Calculated properties

[transition-state theory on HSE06-D3(BJ)//r²SCAN+rVV10] H-terminated Si(001)-(2×1), reaction H* + H* → H2(g) (recombinative desorption) at the two atoms of one dimer (Si-H and C-H), surface cell area 2.36 nm² (remark: r2SCAN+rVV10 missed its lab check on barriers): log10 of the rate constant in s⁻¹ at 400 °C = -8.5, log10 of the rate constant in s⁻¹ at 600 °C = -3.5, log10 of the rate constant in s⁻¹ at 800 °C = -0.3, log10 of the rate constant in s⁻¹ at 1000 °C = 1.9
[transition-state theory on r²SCAN+rVV10] strained Si0.5Ge0.5(001)-(2×1):H, lattice-matched in plane to Si (−2.0%), with the reaction site excluded from the H coverage, reaction SiHCl3(g) → SiHCl2* + Cl* (dissociative adsorption) at the two atoms of one dimer (bare Si and bare Si), surface cell area 2.36 nm² (remark: this method missed its lab check on barriers; one random arrangement of the alloy): lg(k/s⁻¹), adsorbed state → TS, at 800 °C = 10.6, lg(k/s⁻¹), adsorbed state → TS, at 1000 °C = 10.8
[transition-state theory on HSE06-D3(BJ)//r²SCAN+rVV10] amorphous Si3N4 surface with 4.3 F/nm² and 4.3 NH/nm², etch step (*N)2SiF2 + HF(g) + NH3(g) → (*N)SiF3 + *NH + NH3(g) (HF breaking the Si-N back bond, with NH3 as the proton's relay; once the site has reacted with 1 HF), site: Si, initial bonds: F 1.58 Å, F 1.58 Å, N 1.72 Å, N 1.74 Å, bond broken: 1.72 Å, cell area: 1.16 nm² (remark: r2SCAN+rVV10 missed its lab check on barriers; a higher saddle may lie on the way; a lower adsorbed state, with the proton already passed, may exist; its edge-sharing tetrahedra may be unusually reactive; one patch of a glass that a learned potential made; one site of one small amorphous model; the surface is metastable, as it has a lower form): log₁₀[k(25 °C)/s⁻¹] for reaction from the adsorbed complex = -1.9, log₁₀[k(250 °C)/s⁻¹] for reaction from the adsorbed complex = 4.1, log₁₀[k(600 °C)/s⁻¹] for reaction from the adsorbed complex = 7.3
[transition-state theory on rev-vdW-DF2//r²SCAN+rVV10] clean Si(001)-(2×1), reaction PCl3(g) → PCl2* + Cl* (dissociative adsorption; the two halves go to opposite ends of two neighbouring dimers) at whichever two nearby dimer atoms give the lowest path (bare Si and bare Si), surface cell area 2.36 nm² (remark: r2SCAN+rVV10 missed its lab check on barriers): lg(k/s⁻¹), adsorbed state → TS, at 800 °C = 11.4, lg(k/s⁻¹), adsorbed state → TS, at 1000 °C = 11.6
[transition-state theory on r²SCAN+rVV10] H-terminated Ge(001)-(2×1), reaction H* + H* → H2(g) (recombinative desorption) at neighbouring atoms of two dimers in one row (Ge-H and Ge-H), surface cell area 2.56 nm² (remark: this method missed its lab check on barriers): log10 of the rate constant in s⁻¹ at 300 °C = -0.9, log10 of the rate constant in s⁻¹ at 400 °C = 1.2, log10 of the rate constant in s⁻¹ at 500 °C = 2.8
[transition-state theory on RPBE//r²SCAN+rVV10] amorphous SiO2 with 4.1 OH per nm², etch step (*O)2SiF2 + HCl(g) + H2O(g) → (*O)SiClF2 + *OH + H2O(g) (HCl breaking the Si-O back bond, with H2O as the proton's relay; once the site has reacted with 1 HF), at a site where one Si atom starts bonded to F at 1.57, F at 1.58, O at 1.59, O at 1.61 Å, 1.45 nm² cell (remark: r2SCAN+rVV10 missed its lab check on barriers; one patch of a glass that a learned potential made; one site of one small amorphous model; the products lie above the transition state; the surface is metastable, as it has a lower form): log10 of the rate coefficient in s⁻¹ for crossing the activation barrier from the adsorbed state, 25 °C = -8.4, log10 of the rate coefficient in s⁻¹ for crossing the activation barrier from the adsorbed state, 250 °C = 0.1, log10 of the rate coefficient in s⁻¹ for crossing the activation barrier from the adsorbed state, 600 °C = 4.5
[transition-state theory on rev-vdW-DF2//r²SCAN+rVV10] amorphous InGaZnO4 with a surface OH concentration of 6.9 per nm², reaction O-H* + SiH3(NiPr2) → O-SiH3* + HNiPr2 (first ligand exchange), surface cell area 1.16 nm² (remark: r2SCAN+rVV10 missed its lab check on barriers; a higher saddle may lie on the way; one patch of a glass that a learned potential made): lg(k/s⁻¹), adsorbed state → TS, at 100 °C = 6.1, lg(k/s⁻¹), adsorbed state → TS, at 200 °C = 7.4, lg(k/s⁻¹), adsorbed state → TS, at 300 °C = 8.2, lg(k/s⁻¹), adsorbed state → TS, at 400 °C = 8.8